Computed values

Calculations on an O atom (neighbours Ga at 1.84 Å (which has 4 O), Zn at 1.89 Å (2 O), Zn at 1.98 Å (4 O); 3.25 Å from the defect) at an O vacancy holding one H (charge +1; as H on metal; the missing O was bonded to 1 Ga and 2 Zn; nearest metals Zn at 1.8 Å, Zn at 2.6 Å, Ga at 3.5 Å, Zn at 3.6 Å and Zn at 3.6 Å) in InGaZnO₄ in the amorphous state with HSE06 ΔSCF on r2SCAN geometries (remark: not checked against measurements; a learned potential made the glass; includes a lasting rearrangement of the glass; without the cell's charged background, about 0.2 eV higher per unit of positive charge) yield a ΔBE(O 1s) relative to the O mean in the defect-free film of 0.74 eV.